formula  functional  remark  formation energy referenced to solid Ir and gas-phase HF and H₂ [eV]
IrF2 adsorbed on Ir(100)  rev-vdW-DF2  this method missed its lab check; some starts fell apart, so it may be short-lived  0.49